Simulation summary

* LiV3O6 [R3]: r2SCAN+U, with HSE06's ε∞ static dielectric constant ε0 23
* Sr2NCl (strontium nitride chloride) [R-3m]: HSE06+D3 net magnetization 0.0 μB per atom
* Rb2TeO3 (rubidium tellurite) [C2/m]: HSE06 hybrid DFT electronic dielectric constant 2.53, lowest optical phonon frequency at Γ -46 cm-1, ω_max(Γ) with LO–TO splitting 797 cm-1
* γ′-tetrairon mononitride: r2SCAN, with independent particles k_film(193 nm) 1.91, 193 nm refractive index (RI) of the film 1.90
* Hf3Zn5 [Cmmm]: r2SCAN+rVV10 density ρ 10.74 g/cc, formation energy ΔEcp relative to the most competing phases 105 meV per atom, atomization energy per atom 3.74 eV atom⁻¹, total DOS at the Fermi energy 0.40 per eV per atom
* AgPt2Se3 [P-3m1]: r2SCAN+rVV10 max. principal κL (300 K, BTE, r2SCAN) 3.32 W/mK
* BaAg2SiS4 [I222]: r2SCAN meta-GGA shear modulus of elasticity 18 GPa, Young's modulus of elasticity 49 GPa
* w-aluminium nitride: an optimally tuned hybrid computed band gap 6.5 eV [lab value: band gap = 5.9 eV (hexagonal, 293 K)]